Computed values

| formula | symmetry | case | method | result |
|---|---|---|---|---|
| Ba2BiNbO6 | No. 123 | at 2 GPa | PBEsol | ΔV/V -1.465 % |
| half-Heusler FeSbTa | No. 216 | - | LDA | lowest q = 0 optical phonon frequency ν_opt (minus sign if imaginary) 186.2 cm-1 |
| AgAuZn6 | No. 166 | at 7.5 GPa | PBE | ΔV/V -6.835 % |
| Hf3ZrO8 | P1 | +1.5% biaxial strain in the (001) plane | r2SCAN | a 5.100 angstrom; length of lattice vector b 5.130 angstrom; unit-cell edge length c 5.187 angstrom; crystallographic density Dx 9.235 g/cm3; average nearest-neighbor distance ⟨dNN⟩ 2.072 angstrom; minimum distance from Hf to its nearest neighbors 2.038 angstrom |